DFT results

According to DFT (PBEsol), the band of the bend of OH bonded to Si (the highest in wavenumber of 4 such; one mode per cell) at the reacting site before the step O-H* + Hf(NEtMe)4 → O-Hf(NEtMe)3* + HNEtMe on amorphous SiO2 surface carrying 4.1 × 10¹⁴ OH/cm² (1.5 nm² cell) (remark: such values missed their lab check in r2SCAN+rVV10; one small patch, and a learned potential made the glass) has a band position (harmonic approximation) of 1176 1/cm. At the HSE06 at r2SCAN's lattice level, N on Si's site in β-Si3N4 [P63/m] (charge -1, C1 symmetry, local vibrational mode: the 2nd highest of 2 found about its light atoms, mostly of atoms other than the defect's N, in a phonon gap) (remark: its lab check passed, but had no case like this; the defect has a further local mode, which wasn't calculated) shows a harmonic wavenumber ν̃ of 802 1/cm. At the PBEsol at r2SCAN's lattice level, nitrogen substituting for oxygen complexed with an indium vacancy defect in monoclinic InGaZnO4 (IGZO) [P2/m] (Ga and Zn ordered in rows, charge +4, C1 symmetry, local vibrational mode: the 3rd highest of 5, mainly a stretch of O-N) (remark: its lab check passed, but had no case like this; the structure may be metastable in r2SCAN) shows a harmonic wavenumber ν̃ of 1010 1/cm. According to rev-vdW-DF2, the band of the C-H stretch of CH bonded to C and Si (2 modes per cell) at the reacting site after the step C2H2(g) → C2H2* (at the two atoms of one dimer (bare Si and bare Si)) on otherwise H-covered 3C-SiC(001)-2×1 (1.5 nm² cell) (remark: the product may have lower forms) has an intensity-weighted ⟨ν̃_harm⟩ of 3007 1/cm. At the r2SCAN+rVV10 level, the band of the Si-Si stretch of SiH3 bonded to Si (mixed with the motion of the slab's own bonds; 2 modes per cell) at the reacting site after the step Si2H6(g) → SiH3* + SiH3* (at an adatom and the nearest rest atom (bare Si and bare Si)) on clean Si(111)-2×2 with adatoms (1.5 nm² cell) (remark: the product may have lower forms; less sure, as it couples to atoms that were held) shows an intensity-weighted ⟨ν̃_harm⟩ of 477 1/cm and a vibrational wavenumber in the harmonic approximation with hydrogen exchanged for deuterium of 466 1/cm. At the r2SCAN+rVV10 level, the band of the bend of OH bonded to two Al (the highest in wavenumber of 6 such; one mode per cell) on amorphous Al2O3 surface carrying 7.2 × 10¹⁴ OH/cm² (1.1 nm² cell) (remark: such values missed their lab check in r2SCAN+rVV10; one small patch, and a learned potential made the glass) shows a band position (harmonic approximation) of 1120 1/cm and a vibrational wavenumber in the harmonic approximation with hydrogen exchanged for deuterium of 843 1/cm. At the rev-vdW-DF2 level, the band of the bend of OH bonded to two Hf (mixed with the Hf-O stretch of OH bonded to two Hf; the 4th highest in wavenumber of 5 such; one mode per cell) at the reacting site after the step O-HfCl3* + H2O → O-HfCl2(OH)* + HCl (earlier: HfCl4 binds at O-H and loses Cl as HCl) on OH-covered monoclinic HfO2(-111) (2.3 terminal OH nm⁻², 2.3 bridging OH nm⁻²) (1.3 nm² cell) (remark: such values missed their lab check in r2SCAN+rVV10; the product may have lower forms) shows a band position (harmonic approximation) of 593 1/cm. According to PBEsol at r2SCAN's lattice, aluminum substituting for silicon complexed with an interstitial hydrogen atom in zircon-type hafnium silicate (charge 0, C1 symmetry, local vibrational mode: the 3rd highest of 4, a bend or wag of H across its bond to O, in a phonon gap) (remark: its lab check passed, but had no case like this) has a harmonic wavenumber ν̃ of 796 1/cm. According to RPBE at r2SCAN's lattice, iron substituting for gallium complexed with silicon substituting for gallium in wurtzite gallium nitride [P63mc] (charge +1, C1 symmetry, local vibrational mode: the 2nd highest of 7) (remark: may lie within the host's longitudinal optical band) has a harmonic wavenumber ν̃ of 774 1/cm. At the r2SCAN+rVV10 level, the band of the Mo-O stretch of O bonded to Mo (mixed with the twist of NH2 bonded to Al and Mo; bend of NH bonded to three Al; the lower in wavenumber of 2 such; one mode per cell) at the reacting site after the step N-H* + MoO2Cl2 → N-MoO2Cl* + HCl on AlN(10-10), with one NH2 on each top Al and one H on each top N (0.9 nm² cell) (remark: the product may have lower forms) shows a band position (harmonic approximation) of 899 1/cm. According to ωB97X-D3(BJ), gaseous CHCl (name: chloromethylene) (remark: a ground state's spin is unsure) has a harmonic frequency 1 of 3 (lowest to highest) of 856 1/cm, a harmonic frequency 2 of 3 (lowest to highest) of 1092 1/cm and a harmonic frequency 3 of 3 (lowest to highest) of 2980 1/cm.